Computed values

| formula | symmetry | system | theory | remark | result | expt. |
|---|---|---|---|---|---|---|
| MnP-type PtGe | Pnma | - | r2SCAN+rVV10 | - | bulk modulus 169 GPa | - |
| HgZn15Nb8N24 | P1 | - | r2SCANh | - | volume 12.7 Å³/atom | - |
| CaCd2Sb2 | P-3m1 | - | derived from HSE06, and from the study of doping limits (r2SCAN+rVV10, against HSE06's band edges) | - | span between the two doping limits 1.39 eV | - |
| PdV2O6 | C2/c | - | r2SCAN+U+rVV10 | - | net magnetic moment 0.00 μB/atom | - |
| CaYScO4 | No. 62 | - | HSE06 | - | formation energy -3.49 eV/atom | - |
| Fe9O10 | No. 2 | - | r2SCAN+U | - | net magnetic moment 0.32 μB/atom | - |
| HeSc32N32 | No. 215 | no spin | r²SCAN | - | formation energy -2.10 eV/atom | - |
| L12 FePd3 | - | double counting: fixed, kelvin: 600 | r2SCAN+DMFT at 600 K with a fixed double counting, paramagnetic | - | paramagnet's gap by DMFT 0.0 eV; paramagnet's largest lasting local moment along one axis by DMFT 3.04 μB; largest instantaneous local moment along one axis by DMFT 3.16 μB | FePd3 (Pm-3m): band gap = 0 eV (a metal, no gap) |
| Hg24Cd7CrSe32 | No. 8 | - | r2SCAN+rVV10 | - | computed band gap 0.00 eV | - |
| HfTaSe | No. 129 | - | r²SCAN | - | bulk modulus 59 GPa | - |
| orthorhombic CaZrO3 | - | - | r2SCAN+U | - | net magnetic moment 0.00 μB/atom | - |
| Ti2AlGe3 | No. 38 | - | r²SCAN | - | formation energy -0.47 eV/atom | - |
| La3PbO | No. 221 | (110) slab | r2SCAN+rVV10 | - | surface energy 1.17 J/m2 | - |
| LaIr3Ge2 | No. 191 | (11-21) slab | RPA, on RPBE's structures | - | adsorption energy of H in the RPA -0.79 eV | - |
| PtZnSb | No. 216 | (110) slab | r²SCAN | - | surface energy 0.85 J/m2 | - |
| Co14Pd | No. 136 | - | r²SCAN | - | net magnetic moment 1.77 μB/atom | - |
| Tb2In3Pb3 | No. 99 | - | r2SCAN+rVV10 | - | mean surface energy of the equilibrium shape 0.77 J/m²; flatness of the equilibrium shape 1.11; elongation of the equilibrium shape 1; sphericity of the equilibrium shape 0.93; formation energy of a 5 nm particle -0.321 eV per atom | - |
| InGeSe | No. 166 | - | r²SCAN | - | formation energy -0.45 eV/atom | - |
| Hf5Al2C3 | R-3m | interstitial Br | r²SCAN | with one Al atom pushed out of its site, with the framework broken | binding energy of one added Br atom -0.32 eV | - |
| Mg2IrCu3 | No. 166 | (10-11) slab | PBEsol | - | surface energy 1.58 J/m2 | - |
| BaGeO3 | P21/c | - | DD-r2SCANH with spin-orbit coupling | - | computed band gap 6.93 eV | - |
| Mg2Ga2Se4S | P-3m1 | - | HSE06+D3 | - | volume 21.6 Å³/atom | - |
| CrTi2O6 | No. 2 | - | r2SCAN+U | the magnetic order is undecided | net magnetic moment 0.22 μB/atom | - |
| Sc3IrO6 | No. 148 | Cu interstitial | r2SCAN, against HSE06's band edges | - | defect's donor level, below the conduction-band bottom 2.23 eV; defect's acceptor level, above the valence-band top 1.64 eV; defect's deepest level, from the nearer band edge 1.64 eV | - |